{"compound": "LaHf2Pd9", "space_group": "P4/mmm", "system": "neutral Hf_Pd (site 3 of 4), 24 atoms per supercell, pure elements as reference", "method": "GGA-PBEsol", "energy of formation [eV]": 2.4}
{"compound": "Cu3PSe4", "space_group": "P-43m", "system": "neutral Se_P, 32 atoms per supercell, pure elements as reference", "method": "PET-OMat-S (machine-learned potential)", "energy of formation [eV]": 0.6}
{"compound": "Ag14InSn", "space_group": "P4/mmm", "system": "neutral V_Ag (site 5 of 5), 32 atoms per supercell, pure elements as reference", "method": "GGA-PBEsol", "energy of formation [eV]": 0.8}
{"compound": "Y2Zn3Ge", "space_group": "Fmmm", "system": "neutral Ne interstitial, 36-atom cell, from the pure elements", "method": "r2SCAN+rVV10", "remark": "doubtful: it includes the strain energy of another functional's geometry", "energy of formation [eV]": 2.7}
{"compound": "MgCd5S2Te4", "space_group": "P1", "system": "neutral Mg_Cd (site 3 of 5), 24 atoms per supercell, pure elements as reference", "method": "optB86b-vdW", "remark": "doubtful: it includes the strain energy of another functional's geometry", "energy of formation [eV]": -1.2}
{"compound": "Sr3Ti2AlO9", "space_group": "P-3m1", "system": "neutral V_O (next to 1 Al and 1 Ti), 45 atoms per supercell, pure elements as reference", "method": "WC", "remark": "doubtful: it includes the strain energy of another functional's geometry", "energy of formation [eV]": 0.5}
{"compound": "Na2LiRhH6", "space_group": "P-3m1", "system": "neutral Li_i, 60 atoms per supercell, pure elements as reference", "method": "r2SCAN meta-GGA", "energy of formation [eV]": 0.5}
{"compound": "NbMo3Al2C2", "space_group": "P3m1", "system": "neutral V_C (next to 6 Mo), 32 atoms per supercell, pure elements as reference", "method": "WC", "remark": "doubtful: it includes the strain energy of another functional's geometry", "energy of formation [eV]": 0.5}